* N2(ads) on NH-precovered Ru(0001) with a NH areal density of 9.8 × 10^14 cm⁻², in-plane cell area 1.02 nm²: rev-vdW-DF2 (remark: the layer rearranges into a higher form than its reference, and a lower one may exist) minimum adsorbate–surface N–Ru distance 1.95 angstrom, N-N bond length of the adsorbed species 1.13 angstrom